Within a mean-field microkinetic model on RPBE//rev-vdW-DF2 (worse than guessing on published processes), Ir thermal ALD on Ir(211) with Ir(CH2CHCH2)3 as the precursor and CH3OH as the co-reactant (doses: 10 Pa for 2 s then 100 Pa for 10 s, with 5 s purges) (remark: this model missed its lab check; every site acts as a step edge in the model; the precursor already loosens a ligand as it lands; the model has no sink for the precursor's carbon, so any that stays limits growth; no growth of Ir, with solid C favoured; that may be false, as this functional puts deposition too far uphill) is found to have a net Ir growth per cycle (100 °C) of 0.00 atoms/nm² and a net Ir growth per cycle (200 °C) of 0.017 atoms/nm². Within a mean-field microkinetic model on RPBE//rev-vdW-DF2 (worse than guessing on published processes), thermal ALD of IrSi on Si-terminated IrSi(011) (axes b < a < c) from IrCp(CO)2, then SiH3CH3 (doses: 10 Pa for 2 s then 100 Pa for 10 s, with 5 s purges) (remark: this model missed its lab check; growth from the precursor alone may be false; the precursor already loosens a ligand as it lands; the model has no sink for the precursor's carbon, so any that stays limits growth; unlimited, CVD-like growth from an endless supply of gas, off the film's composition, with solid C favoured) is found to have a net Ir growth per cycle (400 °C) of 0.34 atoms/nm² and a net Si growth per cycle (400 °C) of 0.55 atoms/nm².